DFT (r2SCAN) run on monoclinic LiPt(SO₄)₂ [C2/m, No. 12] finished: NN S–O separation = 1.43 Å, NN Li–O separation = 1.99 Å, NN Pt–O separation = 2.05 Å
DFT (r2SCAN) run on VRuB2 [Pmc21] finished: dNN(B–B) = 1.76 Å, NN V–B separation = 2.24 Å, NN Ru–B separation = 2.26 Å
DFT (r2SCAN) run on tetragonal Pd₅AgS [P4/mmm, No. 123] finished: NN Pd–S separation = 2.44 Å, NN Pd–Ag separation = 2.79 Å
DFT (r2SCAN) run on triclinic La₂W₂O₇(TeO₃)₂ [P1̄, No. 2] finished: NN W–O separation = 1.75 Å, NN Te–O separation = 1.85 Å, NN La–O separation = 2.39 Å
DFT (r2SCAN) run on trigonal Rh₂Se₃ [P3̄1c, No. 163] finished: NN Rh–Se separation = 2.47 Å
r²SCAN+U run on triclinic Ag₃CoBr₂Cl₆ [P1̄, No. 2] finished: NN Co–Cl separation = 2.37 Å, NN Ag–Cl separation = 2.41 Å, NN Ag–Br separation = 2.54 Å
DFT (r2SCAN) run on monoclinic CrRu₆Ir₂ [C2/m, No. 12] finished: dNN(Ru–Ru) = 2.61 Å, NN Cr–Ir separation = 2.65 Å, NN Cr–Ru separation = 2.65 Å
DFT (r2SCAN) run on orthorhombic ScTi₂ [Pmmn, No. 59] finished: dNN(Ti–Ti) = 2.89 Å, NN Sc–Ti separation = 2.99 Å
DFT (r2SCAN) run on YbCo2Ge2 [I4/mmm] finished: NN Co–Ge separation = 2.31 Å, NN Yb–Ge separation = 3.06 Å
DFT (r2SCAN) run on orthorhombic Sr₅Rh₂Ag₂ [Cmce, No. 64] finished: dNN(Rh–Rh) = 2.61 Å, NN Sr–Rh separation = 3.14 Å, NN Sr–Ag separation = 3.31 Å
r²SCAN+U run on orthorhombic NaZnCo₂F₈ [Cmmm, No. 65] finished: NN Co–F separation = 1.92 Å, NN Zn–F separation = 2.01 Å, NN Na–F separation = 2.20 Å
r²SCAN+rVV10 run on monoclinic Na₂UO₂Cl₄ [C2/m, No. 12] finished: NN U–O separation = 1.78 Å, NN Na–O separation = 2.29 Å, NN U–Cl separation = 2.66 Å